1. NaBaMnTaO6 (space group F-43m), (311) surface: DFT-r2SCAN (remark: perhaps lowered by a distortion) surface energy 1.5 J/m2
2. LiYCu$_2$O$_4$ (space group I4/mmm): r2SCAN+U average volume per atom 11 Å^3/atom
3. Zn$_9$Be$_2$Mn$_2$As$_2$Te$_{10}$ (space group P4$_2$/nmc), (100) face: r2SCAN+rVV10 surface energy 0.5 J/m2
4. Li$_3$In$_3$Sn$_5$ (space group P$\bar{4}$3m), (110) face: DFT-r2SCAN surface energy 0.6 J/m2
5. Nb$_4$CrC$_4$ (space group I4/m): DFT-r2SCAN average volume per atom 12 Å^3/atom
6. BaY$_3$Si$_2$ (space group C2/m): DFT-r2SCAN (remark: the magnetic order is undecided) maximum on-site magnetic moment 0.20 Bohr magnetons, spontaneous magnetization 0.03 T, abs((N_↑ − N_↓)/(N_↑ + N_↓)) at E$_F$ 36 %
7. W$_7$Cr (space group Im$\bar{3}$m): revTPSS average volume per atom 15 Å^3/atom
8. LiV$_7$As$_8$ (space group C2/m): DFT-r2SCAN calculated energy gap 0.0 eV
9. NiFeGaO$_4$ (space group Imma): r2SCAN+U net magnetic moment μ 0.4 μ_B/atom
10. Sc$_3$HfFe$_2$Co$_2$Sn$_4$ (space group Pm): DFT-r2SCAN average volume per atom 19 Å^3/atom
11. Be$_3$(BO$_3$)(CO$_3$)(OH) (space group P2$_1$): DFT-HSE06 calculated smallest direct gap 7.11 eV, mass per unit volume 1.91 g/cm3, E$_{compound}$ − E$_{competing}$ phases 22 meV per atom
12. BiAl3Te3 (space group C222_1): r2SCAN+rVV10 ΔH$_f$ -0.4 eV atom⁻¹
13. Zn$_3$Al$_2$Si$_3$P$_8$ (space group I$\bar{4}$3m): LAK mass per unit volume 3.03 g/cm3, E$_{compound}$ − E$_{competing}$ phases 60 meV per atom
14. nickel(II) antimonate (space group P4$_2$/mnm), along: 0 0 1: r2SCAN+U theoretical tensile strength along c 37.3 GPa, critical strain at the ideal tensile strength 20 %
15. Ir$_2$FeGa (space group P4/mcc): DFT-r2SCAN mass per unit volume 15.53 g/cm3, E$_{compound}$ − E$_{competing}$ phases 16 meV per atom, cohesive energy E$_c$ 5.77 eV atom⁻¹, total density of states (TDOS) at E$_F$ 0.34 per eV per atom
16. CsSrFe3O6 (space group P2_1): r2SCAN+U ΔH$_f$ -2.0 eV atom⁻¹
17. Y$_5$Si$_2$ (space group P1): DFT-r2SCAN ΔH$_f$ -0.5 eV atom⁻¹
18. Fe4Ru3Pd (space group P-6m2), double counting: fixed, kelvin: 600: r2SCAN+DMFT at 600 K with a fixed double counting, paramagnetic paramagnetic DMFT band gap 0.0 eV, largest screened local moment along one axis from paramagnetic DMFT 1.45 Bohr magnetons
19. Bi2MnSnS6 (space group P21/c): r2SCAN+rVV10 average volume per atom 23 Å^3/atom
20. Ta$_2$NbCo$_9$ (space group R$\bar{3}$m), (02$\bar{2}$1) face: DFT-r2SCAN work function Φ 4.7 eV
21. cadmium germanium diarsenide (space group P$\bar{4}$m2): r2SCAN+rVV10 average volume per atom 25 Å^3/atom
22. Ca$_2$AlVO$_6$ (space group P2$_1$/c): DFT-r2SCAN average volume per atom 10 Å^3/atom
23. Nd$_2$TiVO$_6$ (space group P2$_1$/c): DFT-HSE06 (remark: 4f levels left out) calculated smallest direct gap 1.52 eV
24. CoRu$_4$Rh$_3$ (space group P$\bar{6}$m2): DFT-r2SCAN net magnetic moment μ 0.0 μ_B/atom
25. In$_3$O$_4$ (space group C2/m): DFT-r2SCAN average volume per atom 18 Å^3/atom
26. InAl$_2$As$_3$ (space group Cc): r2SCAN+rVV10 net magnetic moment μ 0.0 μ_B/atom
27. GaGeF$_7$ (space group P2$_1$/c): r2SCAN+rVV10 ΔH$_f$ -2.7 eV atom⁻¹
28. Fe$_4$CoPt$_2$Ga (space group P4/mmm): DFT-r2SCAN modulus of elasticity in shear 83 GPa, Young's modulus 217 GPa
29. In$_2$W$_3$N$_6$ (space group P6$_3$/mcm): DFT-r2SCAN calculated energy gap 0.0 eV
30. SrW$_2$O$_6$ (space group Pnma): DFT-r2SCAN ΔH$_f$ -2.6 eV atom⁻¹
31. Ti3CrCo4Si4 (space group Pm): DFT-r2SCAN mass per unit volume 5.96 g/cm3, E$_{compound}$ − E$_{competing}$ phases 6 meV per atom, cohesive energy E$_c$ 5.25 eV atom⁻¹, total density of states (TDOS) at E$_F$ 0.42 per eV per atom
32. Ti$_3$Nb$_2$Mn$_5$ (space group P$\bar{3}$m1): DFT-r2SCAN maximum on-site magnetic moment 2.25 Bohr magnetons, spontaneous magnetization 0.48 T, abs((N_↑ − N_↓)/(N_↑ + N_↓)) at E$_F$ 17 %